According to Stillinger-Weber (force field), Cd$_{3}$Zn$_{2}$Se$_{4}$Te (Cm) (at p = 2 GPa) has a min. optical phonon freq. at Γ (imag. as negative) of 58.11 cm^-1.